{"compound": "MoSSe", "system": "sheet, +0.75% uniaxial strain in its plane, at right angles to a shortest lattice vector", "method": "DFT-PBEsol", "remark": "doubtful", "hole mass (harmonic mean over directions) [m_e]": 0.653}
{"compound": "BiSb5Se3Te6", "system": "sheet, -1.5% uniaxial strain along the shortest lattice vector", "method": "DFT-PBEsol", "hole mass (harmonic mean over directions) [m_e]": 0.223, "energy relative to the unstrained cell [meV/atom]": 1.415, "uniaxial stress, positive in tension [N/m]": -1.000}
{"compound": "SnCdSe2", "system": "sheet", "method": "DFT (r2SCAN)", "hole mass (harmonic mean over directions) [m_e]": 0.665}
{"compound": "Sr4PtO6", "space_group": "R-3c", "system": "uniaxially strained by -2% along [1-100]", "method": "DFT-PBEsol", "remark": "doubtful", "hole mass (harmonic mean over directions) [m_e]": 1.462}
{"compound": "InGaP2", "space_group": "Cm", "system": "at 2 gigapascals", "method": "PBE+D3", "hole mass (harmonic mean over directions) [m_e]": 0.180}
{"compound": "K5AgS3", "space_group": "P-62m", "system": "biaxial ε∥ = +1%, (0001) plane", "method": "DFT-PBE", "remark": "doubtful", "hole mass (harmonic mean over directions) [m_e]": 4.673}
{"compound": "ZnCdSSe", "space_group": "Pm", "system": "uniaxially strained by +2% along [010]", "method": "GLLB-SC", "hole mass (harmonic mean over directions) [m_e]": 0.331}
{"compound": "BaPbTi2O6", "space_group": "I4mm", "system": "biaxial ε∥ = +0.8%, (001) plane", "method": "DFT-PBEsol", "hole mass (harmonic mean over directions) [m_e]": 0.907, "energy relative to the unstrained cell [meV/atom]": 1.088, "mean in-plane stress, positive in tension [GPa]": 1.855}